DFT results

rev-vdW-DF2 predicts that the reaction Ir(cyclo[C(CH2CH2)CHCHCHCH])(chd)* → Ir(chd)* + cyclo[C(CH2CH2)CHCHCHCH]* on Ir(100) (chd: 1,3-cyclohexadiene) (remark: this method missed its lab check; an adsorbate's ring lies on the surface, and has nearly left its metal) has an activation barrier from the adsorbed reactant of 0.79 eV.
r²SCAN+rVV10//rev-vdW-DF2 predicts that RuCl* -> Ru* + Cl* on RuAl(110) terminated by both Al and Ru (remark: the same calculation in rev-vdW-DF2 missed its lab check; the slab's lower magnetic state isn't used) has an activation barrier from the adsorbed reactant of 0.55 eV.
rev-vdW-DF2 gives the reaction Ru(hfac)2(CO)2* → Ru(CF3C(O)CC(CF3)O)(hfac)(CO)2* + H* on Ru(0001) precovered with 15.7 Zn per nm² (1.59 nm² cell, hfac: hexafluoroacetylacetonate) (remark: this method missed its lab check on clean surfaces' barriers; the barrier may be too high, as the path starts above the reactants' lowest state) an activation barrier from the adsorbed reactant of 2.57 eV and an energy of the transition state relative to the gas-phase reactant of 2.12 eV.
RPBE//rev-vdW-DF2 predicts that *C<sub>2</sub>H<sub>5</sub> → *C<sub>2</sub>H<sub>4</sub> + *H over Rh(100) has an activation barrier from the adsorbed reactant of 0.30 eV.
RPBE//rev-vdW-DF2 gives the reaction Mo(N(CH3)2)4* → Mo(CH3NCH2)(N(CH3)2)3* + H* on Mo(321) precovered with 10.8 O per nm² (1.67 nm² cell) (remark: the layer rearranges into a higher form than its reference, and a lower one may exist) an activation barrier from the adsorbed reactant of 0.72 eV, an energy of the transition state relative to the gas-phase reactant of 0.81 eV and an energy of the transition state less that on the clean surface, both relative to the gas of 1.18 eV.